compound & system & functional & remark & ionization potential [eV] \\
\hline
SbVC$_{2}$ & free-standing 2D crystal & hybrid DFT (HSE06) & doubtful & 6.27 \\
ScAsSe$_{2}$Te & free-standing 2D crystal, in the ScSbSe$_{2}$Te lattice & DFT (PBE) & doubtful & 5.00 \\
PtO2 & sheet & rVV10 & - & 6.97 \\
ordered MoS$_{0.5}$Se$_{1.5}$ & free-standing 2D crystal, uniaxial strain of -1.5% parallel to the shortest primitive vector & DFT (PBE) & doubtful & 5.26 \\
germanium(IV) selenide (GeSe$_{2}$) & free-standing 2D crystal, +3.2% in-plane biaxial strain & hybrid DFT (HSE06) & - & 6.46 \\
Bi2STe2 & sheet & PBE0@PBE & doubtful & 6.79 \\
copper aluminium ditelluride (CuAlTe$_{2}$) & free-standing 2D crystal, uniaxial strain of +6% in the sheet plane, transverse to the shortest primitive vector & DFT (PBEsol) & - & 4.51 \\
In4Se3S & sheet, +2% biaxial strain in its plane & HSE06@PBE & doubtful & 6.31 \\
BiScTe$_{3}$ & free-standing 2D crystal & HSE03 & doubtful & 5.12 \\
GeSb$_{2}$SeTe$_{3}$ & free-standing 2D crystal & DFT (PBEsol) & doubtful & 4.65 \\
diantimony trisulfide (Sb$_{2}$S$_{3}$) & free-standing 2D crystal, +1.5% in-plane biaxial strain & DFT (PBE) & - & 5.41 \\
GeSb2Te4 & sheet, -0.75% biaxial strain in its plane & DFT (PBE) & doubtful & 4.53 \\
Sn$_{2}$GeSe$_{6}$ & free-standing 2D crystal & r2SCAN+D3(BJ) & - & 6.19 \\
hafnium(IV) selenide (HfSe$_{2}$) & free-standing 2D crystal & HSEsol & - & 6.15 \\
ZrSnS$_{4}$ & free-standing 2D crystal, +0.5% in-plane biaxial strain & DFT (LDA) & - & 6.67 \\
stannous sulfide (SnS) & free-standing 2D crystal, +1.5% in-plane biaxial strain & DFT (r2SCAN) & doubtful: it relaxed to a cell whose proportions differ from the given one's by over 8% & 5.11 \\
HfTiS2Se2 & sheet, +0.5% uniaxial strain along a shortest lattice vector & PW91 & - & 5.65 \\
SnGeO2 & sheet, +1.2% uniaxial strain along a shortest lattice vector & WC & - & 5.37 \\
Hf$_{3}$S$_{4}$Se$_{2}$ & free-standing 2D crystal & DFT (PBE) & - & 5.95 \\
ZnCl2 & sheet & DFT (PBE) & - & 7.87 \\
Cr$_{4}$S$_{3}$OBr$_{4}$ & free-standing 2D crystal, +2% in-plane biaxial strain & PBE+U & - & 6.48 \\
ZrPtS$_{2}$Se$_{2}$ & free-standing 2D crystal & DFT (r2SCAN) & doubtful & 6.17 \\
Bi5SbS9 & sheet, +3% biaxial strain in its plane & HSE03 & - & 6.60 \\
HfSnS4 & sheet & DFT (PBEsol) & - & 6.52 \\